DFT results

According to PBEsol, the band of the symmetric B-H stretch of BH2 bonded to two Si (one mode per cell) at the reacting site after the step BH3(g) + H* → BH2* + H2(g) (at a surface Si atom) on H-terminated Si(001)-(2×1) (slab model with a cell area of 2.4 nm²) (remark: the product may have lower forms) has a bond length averaged over the stretching bonds of 1.215 Å. According to r2SCAN, substitutional Mg on the Ga site at a mixed-type threading dislocation with b = a + c in hexagonal GaN [#186] (Burgers vector b = 1/3⟨11-23⟩, ξ ∥ [0001], glide plane (1-100), most stable core structure found, defect spacing of 10.4 Å along the dislocation line) has a shortest interatomic distance to Mg at the core in charge state -1 of 2.11 Å, a Löwdin atomic charge of Mg at the dislocation core (defect charge state -1) of 1.62 e, a distance r from the core center, most stable site, charge state -1 of 3.9 Å and an excess Voronoi volume of its most stable site in the clean dislocation core, for charge state -1 of 16.0 %. At the HSE06 ΔSCF on r2SCAN geometries level, O-site N (N(O)) in monoclinic HfZrO4 [#7] (polar orthorhombic phase, Hf and Zr in alternate (001) planes, charge +3, on the O site with 2 Zr at 2.04 to 2.16 Å and 1 Hf at 2.13 Å, atom: Hf with 6 O at 2.05 to 2.13 Å and 1 N at 2.19 Å, 2.2 Å from the defect) (remark: such values missed their lab check, which had only other elements; the frozen core may make Hf's shifts 10 to 20% too large) shows an EB(Hf 4f) − EB(Hf 4f, perfect crystal) of 0.26 eV. According to a collision-limit estimate on PBE0-D3(BJ), the gas-phase reaction Si(NHEt)(OMe)3 → Si(OMe)3 + NHEt (remark: not checked against measurements) has an upper limit of log10 k∞ (k∞ in s⁻¹) at 200 °C of -28.0, an upper limit of log10 k∞ (k∞ in s⁻¹) at 300 °C of -19.6 and an upper limit of log10 k∞ (k∞ in s⁻¹) at 400 °C of -13.7. At the r2SCAN-D4//ωB97X-D3(BJ) level, the gas-phase dissociation SnH3I → SnH3 + I (remark: not checked against measurements) shows a 0 K bond dissociation energy of 2.72 eV. According to rev-vdW-DF2//r2SCAN+rVV10, the reaction Ru(EtCp)(NC4H4) → Ru(EtCp)* + NC4H4* (Ru(EtCp)(NC4H4) = (ethylcyclopentadienyl)(pyrrolyl)ruthenium) at a full inhibitor layer of acetylacetone (enol) (bound by Hacac → C5H7O2* + ½ H2; 2.5 per nm²) on Ru (0001), bare (1.57 nm² periodic slab model) (remark: not checked against measurements; an unconfirmed saddle; the inhibitors move aside, over an unknown barrier; the top may be a constrained point on the way into the layer) has a saddle-point energy relative to the isolated reactants of 1.08 eV, a transition-state energy relative to the adsorbed state of 1.91 eV and an inhibitor-induced shift in transition-state energy (inhibited minus uninhibited surface, each at its best site) of 4.25 eV. At the LAK on r2SCAN geometries level, an O atom (bonded to 3 In and 1 Zn; 2.97 Å from the defect) at an O vacancy holding one H (charge -1; as H on metal; the missing O was bonded to 2 In and 2 Zn; nearest metals In at 1.7 Å, Zn at 1.9 Å, Zn at 2.0 Å, Zn at 2.6 Å and Zn at 3.3 Å) in In-Ga-Zn oxide (amorphous, 1:1:2 metal atomic ratio) (remark: such values missed their lab check; a learned potential made the glass; it may ionize in a larger cell; metals trap two of the electrons, and in HSE06 such forms are almost never as stable as charge +1; includes a lasting rearrangement of the glass) shows an electric quadrupole coupling constant C_Q of the O-17 nucleus of -1.95 MHz. According to HSE06, amorphous indium gallium zinc oxide (In:Ga:Zn = 4:1:1 in atomic ratio) with interstitial hydrogen (remark: a learned potential made the glass; not checked against measurements; the RPA puts such levels lower in energy; some of its traps are shallow in r2SCAN, and may ionise in a larger cell) has a standard deviation among sites of the thermodynamic charge transition level (+1/-1) of 0.20 eV and a site-to-site standard deviation of the +1/-1 thermodynamic transition level, allowing any energy-lowering hop in each charge state of 0.19 eV. At the r2SCAN level, amorphous SrTiO3 with one added Al atom (q = +3, average of the lowest-energy sites of the cells) (remark: a learned potential made the glass) shows a Bader charge of Al of 2.56 e and a M_tot of 0 Bohr magnetons. At the PW6B95-D3(BJ) on a saddle from the learned potential OrbMol-v2 level, the bimolecular gas-phase abstraction step CH3 + IrF6 → CH3F + IrF5 (remark: not checked against measurements; DFT didn't confirm this saddle; strong spin-orbit coupling is left out) shows a transition-state electronic energy relative to the separated reactants (triplet path) of -49.4 kJ/mol. At the ωB97X-D3(BJ) level, the bimolecular gas-phase abstraction step CH3 + MoO2Cl2 → CH3Cl + MoO2Cl shows a doublet TS entropy relative to isolated reactants (T = 298 K, p = 1 bar) of -127.4 J/(mol K) and a zero-point energy correction to the activation enthalpy from separated reactants (doublet pathway) of 10.5 kJ mol⁻¹. According to r2SCAN, an O atom (neighbours Ga at 1.96 Å (which has 5 O), In at 2.18 Å (6 O), Zn at 2.29 Å (5 O); H at 0.990 Å; 0.99 Å from the defect) at an O vacancy holding two H (charge +1; as one H on metal and a hydroxyl; the missing O was bonded to 2 Ga and 2 Zn; nearest metals Zn at 1.7 Å, Ga at 1.9 Å, Ga at 2.3 Å, Zn at 2.5 Å and Ga at 3.4 Å) in In-Ga-Zn oxide (amorphous, 1:3:2 metal atomic ratio) (remark: a learned potential made the glass; it may ionize in a larger cell; this form is never the stable one in HSE06) has an atomic s spin population ρs in the PAW sphere of 0.007 electrons and an atomic p spin population (PAW sphere) of 0.062 electrons. At the PBEsol ΔSCF on r2SCAN+rVV10 geometries level, an O atom (in CH3O3S; bonded to S, and to Al of the surface; accepting an H bond from O) of the adsorbed product of the step OH* + MeSO3H → O3SMe* + H2O on hydroxylated α-Al2O3(0001), with 15.3 bridging OH per nm² (coverage 0.73 per nm²) (remark: its lab check passed, but had no case like this; the product may have lower forms) shows an O 1s binding energy (referenced to the vacuum level of the adsorbate-free surface, calibrated to one measured line) of 536.57 eV and an O 1s BE shift from the substrate signal of 2.23 eV. According to CCSD(T)//ωB97X-D3(BJ), the reaction AlCl2(OSiH3)(g) + e⁻ → AlCl(OSiH3)⁻(g) + Cl(g) (remark: not checked against measurements) has a thermochemical onset at 0 K of 2.86 eV. At the HSE06-D3(BJ) on r2SCAN+rVV10 geometries level, an antiparallel bilayer of SnSe2 on ZrSe2 midway between AbC AcB and AbC BaC stacking (atomic planes listed from the bottom, A/B/C for anions, layers strained to share one in-plane unit cell) (remark: not checked against measurements) shows an electrostatic potential step Δφ across the slab (vacuum above minus below) of 11.9 mV. At the r2SCAN-D4//ωB97X-D3(BJ) level, gaseous InMe(NH2) (name: amido(methyl)indium) (remark: not checked against measurements; a structure keeps a stray imaginary mode) shows an adiabatic electron affinity (EA_a) of 1.41 eV and an anion vertical detachment energy of 1.58 eV. According to PBEsol + transition-state theory with r2SCAN vibrations, interstitial Al in Ni5Al3 [Cmmm] (with the a axis shorter than b) (remark: the same calculation in r2SCAN missed its lab check on diffusion in compounds; its lowest form is Al on Ni's site plus Ni interstitial; a lower path may exist) has a log10 of the defect diffusion coefficient along the a axis in cm²/s at 300 °C of -9.0. At the r2SCAN-D4//ωB97X-D3(BJ) level, the gas-phase dissociative ionization e⁻ + SnCl4(PH3) → SnCl4 + PH3⁺ + 2 e⁻ (remark: not checked against measurements) shows a thermochemical onset at 0 K of 9.81 eV. At the r2SCAN on HSE06 geometries level, a defect pair of O-site F and a vacancy on the Zn sublattice (F(O)–V(Zn)) in B4 ZnO (charge 0, spin 1/2, about C1 symmetry, nucleus: Zn with 4 O at 1.94 to 2.00 Å, 2.0 Å from the atom with the most spin, the higher in isotropic coupling's size of 2 such) shows a zinc-67 nuclear quadrupole coupling constant (NQCC) of 12.5 MHz and a Voronoi spin population of the atom of 0.011 electrons. At the optB88-vdW//rev-vdW-DF2 level, CHCHNH adsorbed on Ni/Si-terminated NiSi(010) (axes b < a < c) (remark: the same calculation in rev-vdW-DF2 missed its lab check) shows a ΔEf (vs. CH4(g), NH3(g), H2(g)) of 1.37 eV. At the ωB97M-V/C-PCM//B3LYP-D4 level, the wet-etch step in which aqueous OH⁻ and N(CH3)4⁺ together break the Si-O bond of the SiO2 model Si(OSiH3)F2-OSiH3 (3 extra explicit H2O, [preassociated etchant] = 1 M, associative mechanism) (remark: this method missed its lab check) shows a Gibbs energy of activation at 25 °C taken as the largest increase from the reactants or any preceding minimum of 62.2 kJ mol⁻¹ and a lg(k/s⁻¹) per bond from Eyring theory at 25 °C and c(preassociated etchant) = 1 mol/L of 1.9. At the a collision-limit estimate on CCSD(T)//PBE0-D3(BJ) level, the gas-phase reaction BMe2(NH2) → BMe(NH2) + Me (remark: not checked against measurements) shows an upper limit of log10 k∞ (k∞ in s⁻¹) at 200 °C of -28.7, an upper limit of log10 k∞ (k∞ in s⁻¹) at 300 °C of -20.4 and an upper limit of log10 k∞ (k∞ in s⁻¹) at 400 °C of -14.6. At the r2SCAN+rVV10 level, a vacuum-separated ZrO2 (011) slab containing 4 cation planes and constructed from the non-centrosymmetric orthorhombic structure (space group Pca2_1) (polar axis along c, clean surfaces, labeled by the as-cut polarization) (remark: not checked against measurements; the film left that phase as it relaxed, and what it became depends on the search) shows a mean Bader charge of the cations in cation layer 1 from the face the polarization points toward of 2.61 e, a mean Bader charge of the cations in cation layer 2 from the face the polarization points toward of 2.63 e, a mean Bader charge of the cations in cation layer 3 from the face the polarization points toward of 2.63 e and a mean Bader charge of the cations in cation layer 4 from the face the polarization points toward of 2.61 e. At the PBEsol level, coherently strained Os on Ag(110) (remark: the same calculation in r2SCAN+rVV10 missed its lab check on wetting) shows a differential formation energy per atom of monolayer 1, unstrained bulk metal reference (wetting if negative) of 3.70 eV, an incremental formation energy per atom of layer 2 vs. unstrained bulk metal of -0.67 eV, a surface energy change Δγ at 1 ML, with the film metal referenced to its bulk of 5.11 J/m2, an adsorption energy per atom of the first monolayer, free-atom reference (positive = exothermic) of 5.76 eV and a burial energy per atom of the first monolayer, below the substrate's top layer of -0.92 eV.